{"compound": "the reaction AlH(CH3)* → AlH* + CH3* on Al-terminated θ-CuAl2(001)", "method": "rev-vdW-DF2", "remark": "this method missed its lab check", "barrier height from the adsorbed reactant to the transition state [eV]": 0.46}
{"compound": "H transfer from adsorbed cyclo[CH2CH2CH2CH2CH2CH2CH2CH2] to the Si-terminated IrSi(011) surface (indexed with b < a < c) to form adsorbed cyclo[CH2CH2CH2CH2CH2CH2CH2CH]", "method": "optB88-vdW//rev-vdW-DF2", "remark": "the same calculation in rev-vdW-DF2 missed its lab check", "barrier height from the adsorbed reactant to the transition state [eV]": 1.18, "apparent activation barrier, referenced to the gas-phase reactant [eV]": 0.41}
{"compound": "loss of one Br atom from adsorbed BHBr2 to the Mo(321) surface, leaving BHBr* and Br*", "method": "RPBE//rev-vdW-DF2", "barrier height from the adsorbed reactant to the transition state [eV]": 0.03, "apparent activation barrier, referenced to the gas-phase reactant [eV]": -1.81}
{"compound": "loss of one H atom from adsorbed CH3N(CH)CH2 to the Ir(111) surface, leaving CH3N(C)CH2* and H*", "method": "rev-vdW-DF2", "remark": "this method missed its lab check", "barrier height from the adsorbed reactant to the transition state [eV]": 0.74}
{"compound": "surface reaction cyclo[CH2CHCHCHCHCH](ads) → C6H6(ads) + H(ads) on Ru(10-15)", "method": "r²SCAN+rVV10//rev-vdW-DF2", "remark": "the same calculation in rev-vdW-DF2 missed its lab check", "barrier height from the adsorbed reactant to the transition state [eV]": 0.34}
{"compound": "splitting of chemisorbed AlH(CH3)2Cl into adsorbed Al(CH3)2Cl and a hydrogen adatom on Al-terminated RuAl(100)", "method": "RPBE//rev-vdW-DF2", "barrier height from the adsorbed reactant to the transition state [eV]": 0.60}
{"compound": "the reaction SiI2OCH(CH2N(CH3)2)(CH3)* → dmap* + SiI2* on Ni-terminated δ-Ni2Si(100) (axes b < a < c)", "system": "dmap: 1-dimethylamino-2-propoxide", "method": "optB88-vdW//rev-vdW-DF2", "remark": "the same calculation in rev-vdW-DF2 missed its lab check; a lower path, on which other bonds change too, may exist", "barrier height from the adsorbed reactant to the transition state [eV]": 1.24}
{"compound": "the reaction Ni(iPr-dad)* → Ni(CH3CH(CH3)NCHCHNC(CH3)CH3)* + H* on Ni(111)", "system": "iPr-dad: 1,4-diisopropyl-1,4-diazabutadiene", "method": "r²SCAN+rVV10//rev-vdW-DF2", "remark": "the same calculation in rev-vdW-DF2 missed its lab check", "barrier height from the adsorbed reactant to the transition state [eV]": 0.53}
{"compound": "surface reaction CH3C(CH)CH_ads → CH3CCH_ads + CH_ads on Mo3Si(110), Si termination", "method": "optB88-vdW//rev-vdW-DF2", "remark": "the same calculation in rev-vdW-DF2 missed its lab check", "barrier height from the adsorbed reactant to the transition state [eV]": 1.12}
{"compound": "surface reaction Ti(CH2)Cl3(ad) → TiCl3(ad) + CH2(ad) on Si-terminated TiSi2(021) (C49 phase, axis order a < c < b)", "method": "RPBE//rev-vdW-DF2", "barrier height from the adsorbed reactant to the transition state [eV]": 0.29}
{"compound": "elementary step Rh(CH3CH(CH2)CH3)(PF3)2* → Rh(PF3)2* + CH3CH(CH2)CH3* over Al–Rh-terminated RhAl(110)", "method": "r²SCAN+rVV10//rev-vdW-DF2", "remark": "the same calculation in rev-vdW-DF2 missed its lab check", "barrier height from the adsorbed reactant to the transition state [eV]": 0.39}
{"compound": "CNH2* dissociation to CNH* + H* over Si-terminated HfSi(210) (lattice constants b < c < a)", "method": "r²SCAN+rVV10//rev-vdW-DF2", "remark": "the same calculation in rev-vdW-DF2 missed its lab check", "barrier height from the adsorbed reactant to the transition state [eV]": 1.26}